DFT results

| Formula | Case | Theory | Remark | Classical barrier to electron trapping by the defect in charge state +2, from configuration-coordinate curves [eV] | non-radiative electron-capture barrier by Marcus theory, starting from charge state +2 [eV] |
|---|---|---|---|---|---|
| m-hafnium(IV) oxide | H–F complex (Hᵢ–F_O), O sublattice position coordinated by 3 Hf atoms, mean separation 2.08 Å, total spin magnetization 0 μB (charge state +2), 1 μB (charge state +1) | HSE06 | one charge is never the lowest (negative U); the pair isn't bound at some charges; from an extrapolated curve; such barriers missed their lab check, and real ones can be far lower | 0.07 | 0.08 |